| formula | case | method | remark | E(+1/-1) − E<sub>V</sub>, with E<sub>V</sub> of amorphous Al<sub>2</sub>O<sub>3</sub> [eV] |
|---|---|---|---|---|
| defect complex of an oxygen vacancy and an added fluorine atom near the a-Al<sub>2</sub>O<sub>3</sub>/a-SiO<sub>2</sub> heterointerface | 0.6 Å into the amorphous Al2O3 from interface 1 | HSE06 | one site in one model; the glass itself may hold the carrier; includes a wider rearrangement of the stack; an unsure charge correction; this method missed its lab check | 4.65 |